bare Si(100), with buckled dimers (p(2×2)), C atom (bonded to 2 H, N and C) of intact adsorbed EtNH2, coverage 0.85 per nm² by HSE06 ΔSCF on r2SCAN+rVV10 geometries → EB(C 1s) (adsorbate-free surface E_vac = 0, calibrated to one experimental line) 291.72 eV
the gas-phase dissociative ionization e⁻ + MoCl2(NCMe)2 → MoCl(NCMe)2 + Cl⁺ + 2 e⁻, NCMe: acetonitrile by PBE0-D3(BJ)//ωB97X-D3(BJ) (remark: not checked against measurements) → thermochemical threshold at 0 K 15.87 eV
amorphous indium gallium zinc oxide with an atomic ratio of In:Ga:Zn = 5:1:6, Zn atom (with a share of the trapped electrons; neighbours O at 1.93, 1.95 and 2.40 Å; nearest metal Ga at 2.42 Å; 1.56 Å from the defect) at an O vacancy with one H 2.0 Å away (charge -1; as H on metal; the missing O was bonded to 1 In, 1 Ga and 1 Zn; the metals nearest to the vacant site are Zn at 1.6 Å, Ga at 1.7 Å, In at 2.3 Å, Zn at 3.4 Å and In at 3.4 Å) by r2SCAN ΔSCF (remark: not checked against measurements; a learned potential made the glass; it may ionize in a larger cell; metals trap two of the electrons, and in HSE06 such forms are almost never as stable as charge +1; without the cell's charged background, about 0.2 eV higher per unit of positive charge) → XPS chemical shift ΔEb of the Zn 2p level relative to its mean in the defect-free film -0.24 eV
C vacancy (V_C) near the Al2O3/4H-SiC(0001) interface, 4H-SiC(000-1) C face against Al2O3, interface 2, 5.9 Å into the 4H-SiC, 4 Si nearest neighbours by HSE06 hybrid DFT (remark: one site in one model; a metastable level; this method missed its lab check) → thermodynamic transition level ε(0/-1) relative to the 4H-SiC valence band maximum 2.85 eV, E_CBM − ε(0/-1) in 4H-SiC 0.28 eV, Et − Ev (0/-1), a-Al2O3 5.42 eV, (0/-1) charge transition level below the CBM of amorphous Al2O3 0.02 eV, thermodynamic transition level ε(-1/-2) relative to the 4H-SiC valence band maximum 2.78 eV, E_CBM − ε(-1/-2) in 4H-SiC 0.35 eV
pristine GaAs(110), C atom (bonded to 3 H and Al; C-Al 1.95 Å) of intact adsorbed AlMe2Cl, adsorbed at an areal density of 0.74/nm² by PBEsol ΔSCF on r2SCAN+rVV10 geometries (remark: not checked against measurements) → C 1s core-level shift (CLS) referenced to C coordinated by 3 H and Al in the free AlMe2Cl molecule -1.72 eV
bare Cu(100), surface Cu atom (bonded to 8 Cu, and to N of the adsorbate; 0.2 Å above the adsorbate-free surface's top heavy atom; one of 3 alike) beside reacted Sn(NMe2)4 (split into C6H18N3Sn (on Cu) and C2H6N (on Cu)), coverage 0.99 per nm² by RPBE ΔSCF on r2SCAN+rVV10 geometries (remark: its lab check passed, but had no case like this; other products may be lower) → Cu 2p3/2 core-level binding energy relative to EF (calibrated against one experimental peak) 932.42 eV, Cu 2p3/2 relative binding energy (substrate line set to zero) -0.39 eV
Ta (Im-3m, no. 229), Ga replacing Ta at a ⟨100⟩ dislocation of edge character, Burgers vector b = ⟨100⟩, ξ = ⟨011⟩, glide on (011), linear defect density of 1 per 9.3 Å by RPBE on PBEsol geometries (remark: the same calculation in r2SCAN missed its lab check) → binding energy to the dislocation (positive = attractive) 1.41 eV
Ru(acac)2(CO)2* → Ru(acac)(CO)2* + acac* step on Ru(10-15) with 10.6 B per 100 Å² preadsorbed, 1.69 nm² cell, acac: acetylacetonate by optB88-vdW//rev-vdW-DF2 (remark: the same calculation in rev-vdW-DF2 missed its lab check on clean surfaces' barriers; the surface itself rearranges; the barrier may be too high, as the path starts above the reactants' lowest state; the search may have missed a lower arrangement of the layer; DFT didn't follow the whole path) → activation barrier relative to the adsorbed reactant 0.71 eV
adsorbate-free hexagonal La2O3(0001), surface O atom (bonded to La, and to C of the adsorbate; 1.8 Å above the adsorbate-free surface's top heavy atom) beside intact adsorbed Mo(CO)6, adsorbed at an areal density of 0.83/nm² by HSE06 ΔSCF on r2SCAN+rVV10 geometries (remark: its lab check passed, but had no case like this; a bond of the surface opens; a little less sure, as it converged slowly) → EB(O 1s) (adsorbate-free surface E_vac = 0, calibrated to one experimental line) 535.35 eV
amorphous Ga-Zn mixed oxide with a molar Ga-to-Zn ratio of 1:5, Zn atom (bonded to 4 O; 3.53 Å from the defect) at an O vacancy (charge +2; the missing O was bonded to 2 Ga and 1 Zn; nearest metals Ga at 1.9 Å, Zn at 2.2 Å, Zn at 3.3 Å, Zn at 3.5 Å and Zn at 3.5 Å) by r2SCAN meta-GGA (remark: such values missed their lab check; a learned potential made the glass; includes a lasting rearrangement of the glass; the sign means little, as η is near 1) → electric quadrupole interaction constant C_Q(⁶⁷Zn) -21.9 MHz, asymmetry ηQ of the quadrupole coupling tensor 0.95
h-BN (P6_3/mmc, no. 194), nitrogen–beryllium complex (NB–BeB), at the measured lattice, charge +1, atom: Be with 3 N at 1.52 to 1.62 Å, part of the defect by r2SCAN meta-GGA → Be Bader charge q (ground state) 1.66 e
beta-Ga2O3 (C2/m), Li on Ga's site, charge +1, spin 3/2, on the Ga site with 4 O at a mean 1.84 Å, about Cs symmetry, nucleus: Ga with 4 O at 1.83 to 1.86 Å, 5.33 Å from the atom with the most spin by PBEsol on HSE06 geometries (remark: the ground state is unsure; the isotropic part lacks core polarization) → ⁶⁹Ga isotropic hyperfine coupling -16.1 MHz, b(⁶⁹Ga) (axial hf term, A∥ = a + 2b) 0.45 MHz